r²SCAN ΔSCF predicts that the gallium–fluorine complex (Ga_{Ge}–F_{O}) in rutile GeO2 (charge 0, atom: F with 2 Ge at 1.98 to 2.03 Å, 1 Ga at 2.07 Å and 1 O at 2.46 Å, part of the defect) (remark: such values missed their lab check, which had only other elements) has a core-level F 1s binding-energy shift (relative to F on O's site at charge +1) of -0.53 eV, an initial-state part of the F 1s shift (relative to F on O's site at charge +1) of -0.63 eV and a final-state (screening) part of the F 1s shift (relative to F on O's site at charge +1) of 0.10 eV. ωB97M-V/SMD//B3LYP-D4 gives the aqueous oxidation of the Ge-Si bond of GeH(SiH3)(OH)-SiH3 (a cluster model of SiGe) by peracetic acid with HF (3 further explicit waters, etchant at 1 mol/L, its parts already together, multistep oxidation) (remark: this method missed its lab check; ωB97M-V's barriers for Ge and SiGe are far above those from measured etch rates) a gas-phase electronic part of the Gibbs energy barrier at 25 °C of 20.6 kJ/mol, a continuum solvation part of the Gibbs energy barrier at 25 °C of 0.4 kJ/mol, a zero-point part of the Gibbs energy barrier at 25 °C of 3.7 kJ/mol, a thermal enthalpy part of the Gibbs energy barrier at 25 °C of -2.2 kJ/mol and an entropic (-TΔS) part of the Gibbs energy barrier at 25 °C of 58.5 kJ/mol. transition-state theory on r²SCAN+rVV10 gives the reaction SiH2CH3* → SiH2* + CH3* (decomposition of an adsorbed fragment; the group's CH3 moves to a surface Si atom that is two bonds from its site, and its Si atom bonds to a surface Si atom that is bonded to its site) at two neighbouring rebonded atoms at a step's foot (Si-SiH2CH3 and Si-H) on (001)-oriented silicon with an otherwise bare 2×1 surface and rebonded SB step edges (surface supercell of 4.73 nm²) (remark: this method missed its lab check on barriers; a bare dimer is flat rather than buckled in some state; its electronic state is in doubt; the steps were kept buckled, though a level form with spins is lower in some methods) a log10 of the rate constant of crossing the barrier in s⁻¹ (400 °C) of 2.0, a log10 of the rate constant of crossing the barrier in s⁻¹ (600 °C) of 4.2, a log10 of the rate constant of crossing the barrier in s⁻¹ (800 °C) of 5.6 and a log10 of the rate constant of crossing the barrier in s⁻¹ (1000 °C) of 6.6. LAK with a full core hole on r²SCAN geometries predicts that an O atom (neighbours Ga at 1.83 Å (which has 4 O), Ga at 1.85 Å (4 O), Ga at 1.98 Å (5 O)) in amorphous indium-gallium oxide (1:5 In:Ga) (no defects, quench #1, broadening = 1 eV, energy calibrated to expt. ZnO peak) (remark: not checked against measurements; a learned potential made the glass) has a peak cross-section of the O K-edge absorption (the only peak) of 1.23 Mb. optB86b-vdW gives PtSSe stacked AbC CaB on a ZrS2 layer, its Se side down and S side up (Se-Pt-S) (stacking listed bottom to top, anions in uppercase, layers strained to a common in-plane lattice constant) (remark: not checked against measurements; sensitive to the choice of valence shells) an energy relative to AbC AbC stacking of 89.34 meV per unit cell and an interlayer spacing between the facing atomic planes of 3.573 Å. r²SCAN gives S substituting for Si at the coincidence interface of Si-terminated NiSi2(111) with Ta-terminated WC-type TaN(0001) (most stable site, one solute atom per 0.88 nm², matched at 7:12 surface cells, rotated by 10.9°, TaN strained by -1% and -1%) (remark: an idealized interface, with no sites tried inside the TaN) a shortest S-Ni distance from the solute of 2.22 Å, a shortest S-Ta distance from the solute of 2.33 Å, a shortest S-Si distance from the solute of 2.57 Å, a Bader charge of the S solute of -1.07 e and a Voronoi volume of the S solute of 14.4 Å³. r²SCAN+rVV10 gives the etch step (*N)2(*NH)SiCl + HF(g) + H2O(g) → (*N)2SiClF + *NH2 + H2O(g) (HF breaking the Si-N back bond (to *NH), with H2O as the proton's relay) on (0001) surface of β-Si3N4 terminated by Cl (6.0 nm⁻²) and NH (6.0 nm⁻²) (in-plane cell area of 1.50 nm²) a zero-point correction to the activation barrier (from the adsorbed state) of 0.01 eV, a zero-point correction to the transition-state energy (relative to the separated reactants) of 0.16 eV and a zero-point correction to the co-adsorption energy of both molecules before reaction of 0.15 eV. HSE gives the titanium–strontium complex (Ti_{Hf}–Sr_{Hf}) in monoclinic HfO2 (P21/c) (charge -1, spin 1/2, about C1 symmetry, nucleus: Hf with 7 O at 2.04 to 2.21 Å, 2.16 Å from the atom with the most spin) (remark: this charge is never the stable one; the isotropic part lacks core polarization) an isotropic ¹⁷⁷Hf hyperfine coupling a of -11.0 MHz and an axial ¹⁷⁷Hf hyperfine coupling b (A∥ = a + 2b) of -0.58 MHz. r²SCAN gives barium incorporated on the aluminum sublattice (Ba_{Al}) in luzonite Ga0.75Al0.25As (atomically ordered alloy) a unpaired electrons (charge +1) of 0.0, a unpaired electrons (charge 0) of 1, a unpaired electrons (charge -1) of 0.0 and a local moment on the Ba atom (charge 0, in its PAW sphere) of 0.04 μB. B3LYP-D4/C-PCM predicts that the intermediate in the aqueous cleavage of the Ti-O bond of Ti(OH)3-OTi(OH)3 (a cluster model of TiO2) by HF (4 further explicit waters, etchant at 1 mol/L, a path on which the metal first binds the new group; at this point: with the bond whole and a new group other than water on the metal) has a Ti-O distance (bond to the leaving group) of 1.756 Å, a Ti-F distance (new bond) of 1.878 Å and an angle between the new bond and the bond to the leaving group of 101 degrees. HSE gives interstitial gold (Au_{i}) in GaN (charge +2, spin 1/2, about Cs symmetry, nucleus: Ga with 4 N at 1.95 to 1.98 Å, 2.75 Å from the atom with the most spin) (remark: the isotropic part lacks core polarization) an isotropic ⁶⁹Ga hyperfine coupling a of -16.5 MHz and an axial ⁶⁹Ga hyperfine coupling b (A∥ = a + 2b) of 0.61 MHz. r²SCAN ΔSCF on HSE06 geometries gives a C atom (bonded to 1 O at 1.47 Å and 3 Si at 1.93 to 1.98 Å; 2.5 Å from the defect's centre; 0.6 Å into the 4H-SiC from the interface at the C face (000-1) of 4H-SiC) at interstitial H (charge +1; 2.3 Å into the 4H-SiC from the interface at the C face (000-1) of 4H-SiC) in a stack of N-incorporated SiO2 on the polar surfaces of 4H-SiC (remark: atoms' shifts narrowly missed their lab check; one small model of the interface; not converged with the cell's size) a core-level C 1s binding-energy shift (relative to the mean line inside the 4H-SiC without the defect) of 2.91 eV. TASK on r²SCAN geometries predicts that Y-doped InGaZnO4 (R3m, 6.25% of In sites, 7.7×10²⁰ cm⁻³) (Ga/Zn layer-ordered crystal, periodic neutral dopants, pristine r2SCAN cell, no SOC) (remark: not checked against measurements) has a number of free carriers per dopant in the host's bands of 0.00. RPBE//rev-vdW-DF2 predicts that the reaction CHCCHCHCHCCH* → CHCCHCHCHCC* + H* on Rh(100) (remark: not checked against measurements) has a reaction energy (each species adsorbed separately) of 0.30 eV. ωB97M-V//ωB97X-D3(BJ) gives the gas-phase reaction SiH2(OCH3)2 + SiH4 ⟶ 2 SiH3OCH3 a Eckart tunneling factor at the highest transition state (100 °C) of 1, a Eckart tunneling factor at the highest transition state (200 °C) of 1, a Eckart tunneling factor at the highest transition state (300 °C) of 1 and a Eckart tunneling factor at the highest transition state (400 °C) of 1. optB86b-vdW on r²SCAN geometries gives Fe migration by the vacancy mechanism in Pd2Si (P-62m) (on Pd's site, paired with a vacancy of Pd) (remark: not checked against measurements) a solute-vacancy binding energy (positive if they attract) of 0.08 eV.